Simulation summary

| crystal | space group | functional | result |
|---|---|---|---|
| cubic cesium thorium iodide (Cs2ThI6) | Fm-3m, #225 | r²SCAN with spin–orbit coupling | magnitude of the valence-band spin splitting 0.00 meV; valence-band spin-splitting constant 0.00 eV Å; conduction-band spin splitting 0.00 meV; k-linear conduction-band spin-splitting coefficient 0.00 eV Å |
| C8H5F3N2 | P32 | r²SCAN with spin–orbit coupling | magnitude of the valence-band spin splitting 0.00 meV; conduction-band spin splitting 0.00 meV |